Computed values

F_O in low-density a-InGaZnO₄ (5.24 g/cm³), O site originally coordinated by Ga (1.82 Å) and two In (2.15, 2.19 Å), E_F at the CBM, referenced to ½F₂ and ½O₂ by HSE06 (remark: a learned potential made the glass; not checked against measurements; one site in one model; includes a lasting rearrangement of the glass) -> formation energy in charge state -1 0.37 eV
Ti(CH3CH(CH3)O)(NH) adsorbed on N/Ti-terminated TiN(100) by r2SCAN+rVV10//rev-vdW-DF2 (remark: the same calculation in rev-vdW-DF2 missed its lab check) -> energy of formation from Ti(s), CH₄(g), H₂O(g), NH₃(g) and H₂(g) -0.09 eV
one N atom replacing one O atom in amorphous In-Zn oxide (In:Zn atomic ratio 1:5), O site, d(O–Zn) = 2.08, 2.08 Å and d(O–In) = 2.20, 2.31 Å in the defect-free cell, E_F = E_CBM, chemical potentials from ½N₂ and ½O₂ by r2SCAN (remark: a learned potential made the glass; not checked against measurements, and a related check on crystals missed; a single hole may be bound too weakly; one site in one model) -> formation energy in charge state 0 4.53 eV
SiH₂OC(CF₃)(CHC(CF₃)(O)) adsorbed on the Ir(211) surface by optB88-vdW//rev-vdW-DF2 (remark: the same calculation in rev-vdW-DF2 missed its lab check; a pose with a barely broken bond is lower; some starts fell apart, so it may be short-lived) -> E_form relative to H₂O, CH₄, SiH₄, HF and H₂ gases 5.58 eV
CH on Rh(211) with 16.9 preadsorbed O atoms per nm², supercell area of 1.07 nm² by RPBE//rev-vdW-DF2 (remark: the same calculation in rev-vdW-DF2 missed its lab check on clean surfaces; the surface itself rearranges; an adsorbed state may be short-lived; the layer has a lower arrangement that the search missed; may include a further rebuilding of the surface; the layer is metastable) -> formation energy (reference species: CH₄(g), H₂(g)) 2.47 eV, ΔE_ads relative to the clean surface (positive = weaker adsorption) 1.45 eV
peroxide O-O bond arising from self-trapping of holes (net charge +2) in amorphous In-Ga-Zn-O with [In]:[Ga]:[Zn] = 5:1:3, within a few angstroms of one oxygen site at the valence band top, originally bonded to zinc at 2.00 Å and indium at 2.09 and 2.14 Å, Fermi level at the conduction band bottom, relative to the film without the defect by HSE06 (remark: a learned potential made the glass; not checked against measurements, and a related check on crystals missed; one site in one model) -> formation energy in charge state +2 2.44 eV
cyclic fragment cyclo[CH(SiH₂)CHCHCHCH] on Ni-terminated δ-Ni₂Si(100), indexed with b < a < c by optB88-vdW//rev-vdW-DF2 (remark: the same calculation in rev-vdW-DF2 missed its lab check) -> ΔE_f (vs. SiH₄(g), CH₄(g), H₂(g)) 3.30 eV
Ru(cyclo[CCHCHCHCHCH]) adsorbed on Ru(101̄5) by r2SCAN+rVV10//rev-vdW-DF2 (remark: the same calculation in rev-vdW-DF2 missed its lab check) -> formation energy w.r.t. Ru(s) + CH₄(g) + H₂(g) 5.29 eV
Mo(321) with adsorbed MoO₂(CH₃)Br by rev-vdW-DF2 (remark: this method missed its lab check; some starts fell apart, so it may be short-lived) -> energy of formation from Mo(s), HBr(g), CH₄(g), H₂O(g) and H₂(g) -4.78 eV
one F atom replacing one O atom in amorphous In-Ga oxide (In:Ga atomic ratio 2:1), O site originally coordinated by two Ga (1.92, 1.94 Å) and one In (2.06 Å), Fermi level at the CBM, referenced to ½F₂ and ½O₂ by DD-PBE0 (remark: a learned potential made the glass; not checked against measurements; one site in one model; includes a lasting rearrangement of the glass) -> formation energy in charge state +1 -1.43 eV
oxygen vacancy near the Si₂N₂O/Si(001) interface, depth 1.8 Å from interface 2 into amorphous Si₂N₂O, site bonded to 2 Si, E_F at VBM(Si), relative to gas-phase O₂ molecules by HISS (remark: one site in one model; not checked against measurements) -> defect formation energy in charge state +2 5.01 eV, defect formation energy in charge state 0 6.00 eV
SiN on CsCl-type RuSi(110) terminated by both Ru and Si by RPBE//rev-vdW-DF2 (remark: the same calculation in rev-vdW-DF2 missed its lab check) -> ΔE_f (vs. NH₃(g), SiH₄(g), H₂(g)) 0.82 eV
SiHCl₂ on Si-terminated Mo₃Si(110) by optB88-vdW//rev-vdW-DF2 (remark: the same calculation in rev-vdW-DF2 missed its lab check) -> ΔE_f (vs. HCl(g), SiH₄(g), H₂(g)) -2.84 eV
Cl_i defect in amorphous In-Ga oxide, cation ratio In:Ga = 3:1, site optimized at q = -1 to chloride, Cl bound to In neighbors at 2.54 Å, 2.60 Å and 2.90 Å, ε_F at the CBM, Cl chemical potential from ½Cl₂ by DD-PBE0 (remark: a learned potential made the glass; not checked against measurements; one site in one model) -> formation energy in charge state -1 0.04 eV
fluorine substituting for oxygen in amorphous indium gallium zinc oxide (In:Ga:Zn = 2:1:1), O position with an original first shell of Ga at 1.79 Å, Zn at 1.93 Å and In at 2.08 Å, E_C − E_F = 0, w.r.t. ½F₂ and ½O₂ by HISS (remark: a learned potential made the glass; not checked against measurements; one site in one model) -> formation energy in charge state +1 -0.63 eV, formation energy in charge state -1 1.56 eV
AlH(acac) adsorbed on Al/Sc-terminated Al3Sc(111), acac: acetylacetonate by RPBE//rev-vdW-DF2 (remark: the same calculation in rev-vdW-DF2 missed its lab check) -> formation energy taking Al(s), CH₄(g), H₂O(g) and H₂(g) as the reference states 4.44 eV
Ir(C2H4)Cp adsorbed on Si-terminated IrSi(011) (axes b < a < c) by r2SCAN+rVV10//rev-vdW-DF2 (remark: the same calculation in rev-vdW-DF2 missed its lab check) -> formation energy w.r.t. Ir(s) + CH₄(g) + H₂(g) 7.41 eV
one F atom replacing one O atom in amorphous In-Zn oxide (In:Zn atomic ratio 1:1), E_F = E_C, referenced to ½F₂ and ½O₂, O site with neighbors Zn (1.93 Å), Zn (1.95 Å), In (2.05 Å) and Zn (2.18 Å) in the pristine host by HSE06 (relaxed in HSE06) (remark: a learned potential made the glass; not checked against measurements; one site in one model) -> formation energy in charge state +1 -1.21 eV
near-interfacial V_Si center in a Si₄O₅N₂-on-Si(001) stack, interface 2, 8.9 Å deep in Si, site with Si coordination number 4, μ_e at the VBM of Si, Si as the atomic reservoir by HISS (remark: one site in one model; a nearby site is lower; a lower state of another sort isn't counted; a broken-symmetry spin state; not checked against measurements) -> defect formation energy in charge state 0 4.55 eV
SiCH₃(ads) on Si-terminated MoSi₂(112), tetragonal phase by optB88-vdW//rev-vdW-DF2 (remark: the same calculation in rev-vdW-DF2 missed its lab check; the surface itself rearranges) -> ΔE_f (vs. CH₄(g), SiH₄(g), H₂(g)) -0.01 eV
one added water molecule (whole or as two hydroxyls) in amorphous In-Ga-Zn oxide (In:Ga:Zn = 3:1:1), at a site beside a void where it rests at charge 0 as two hydroxyls, with O bonded to Zn at 2.04 Å, Zn at 2.08 Å, Zn at 2.12 Å, and O bonded to Ga at 2.10 Å, In at 2.12 Å, Zn at 2.12 Å, Fermi level at the conduction band minimum, against water vapour by HISS (remark: a learned potential made the glass; not checked against measurements, and a related check on crystals missed; without dispersion; one site in one model) -> formation energy in charge state 0 -0.95 eV
Ir(CH3C(O)CHC(CH2)O)(acac) adsorbed on Al/Ir-terminated IrAl(110), acac: acetylacetonate by r2SCAN+rVV10//rev-vdW-DF2 (remark: the same calculation in rev-vdW-DF2 missed its lab check) -> formation energy taking Ir(s), CH₄(g), H₂O(g) and H₂(g) as the reference states 10.74 eV
TiF₂(ads) on TiSi₂(111) (C54 phase, Si termination) with a precoverage of 8.8 Si/nm², supercell area of 1.36 nm² by optB88-vdW//rev-vdW-DF2 (remark: the same calculation in rev-vdW-DF2 missed its lab check on clean surfaces) -> formation energy w.r.t. Ti(s) + HF(g) + H₂(g) -3.92 eV, ΔE_ads relative to the clean surface (positive = weaker adsorption) -0.22 eV
N on O's site in amorphous Ga-Zn oxide (Ga:Zn = 2:1), at an O site originally bonded to Ga at 1.85 Å, Ga at 1.90 Å, Ga at 1.90 Å, Fermi level at the conduction band minimum, against ½N2 and ½O2 by DD-PBE0 (remark: a learned potential made the glass; not checked against measurements, and a related check on crystals missed; one site in one model) -> formation energy in charge state +1 6.37 eV, formation energy in charge state -1 2.12 eV
atomic C adsorbed on Si-terminated ZrSi2(021) (axes c < a < b) by r2SCAN+rVV10//rev-vdW-DF2 (remark: the same calculation in rev-vdW-DF2 missed its lab check) -> formation energy (reference species: CH₄(g), H₂(g)) 1.46 eV
CHCHCCHCH adsorbed on Ni(111) by optB88-vdW//rev-vdW-DF2 (remark: the same calculation in rev-vdW-DF2 missed its lab check) -> formation energy (reference species: CH₄(g), H₂(g)) 5.16 eV
fluorine substituting for oxygen in amorphous indium gallium zinc oxide (In:Ga:Zn = 1:2:1), O site with nearest neighbors before doping at 1.95 and 1.98 Å (Ga), 2.03 Å (Zn) and 2.16 Å (In), E_C − E_F = 0, energies referred to ½F₂ and ½O₂ by r2SCAN (remark: a learned potential made the glass; not checked against measurements; one site in one model; in a larger cell the conduction band may take its electrons; the ion has left its site, so it's more like an interstitial near a neutral vacancy) -> formation energy in charge state -1 0.84 eV
O_i defect in amorphous In-Ga oxide, cation ratio In:Ga = 1:2, at a site where it rests at charge 0 as a peroxide ion, with O bonded to Ga at 1.90 Å, Ga at 1.97 Å, and O bonded to In at 2.15 Å, In at 2.26 Å, Fermi level at the conduction band minimum, against ½O2 by HSE06 (remark: a learned potential made the glass; not checked against measurements, and a related check on crystals missed; one site in one model) -> formation energy in charge state 0 1.14 eV, formation energy in charge state -2 -1.36 eV
an O vacancy near the interface of amorphous HfO2 on amorphous InGaZn4O7, 4.0 Å into the amorphous InGaZn4O7 from interface 2, at a site bonded to 1 Ga + 2 Zn, Fermi level at the VBM of amorphous InGaZn4O7, against O2 molecules by r2SCAN (remark: one site in one model; not checked against measurements) -> defect formation energy in charge state +1 2.15 eV, defect formation energy in charge state 0 3.50 eV
RuHF₄ on Al-terminated RuAl(100) by optB88-vdW//rev-vdW-DF2 (remark: the same calculation in rev-vdW-DF2 missed its lab check) -> formation energy w.r.t. Ru(s) + HF(g) + H₂(g) -4.87 eV
AlBr₂ on Al-terminated Al₃Ti(110) by optB88-vdW//rev-vdW-DF2 (remark: the same calculation in rev-vdW-DF2 missed its lab check) -> formation energy w.r.t. Al(s) + HBr(g) + H₂(g) -3.75 eV
Co(CH₂CHCH₂)* on Co/Si-terminated CoSi(100) by RPBE//rev-vdW-DF2 (remark: the same calculation in rev-vdW-DF2 missed its lab check) -> formation energy w.r.t. Co(s) + CH₄(g) + H₂(g) 3.34 eV